* low quartz (silicon dioxide), complex of a tin atom occupying a silicon lattice site and a phosphorus atom occupying a silicon lattice site, defect charge 0, C1 point symmetry: PBEsol at r2SCAN's lattice mean distance from P to 4 O neighbours (for the defect's P) 1.545 Å
* ZrSiO4 (I41/amd), Al on Si's site next to P on Si's site, charge 0, Cs symmetry: PBEsol at r2SCAN's lattice mean distance from P to 4 O neighbours (for the defect's P) 1.549 Å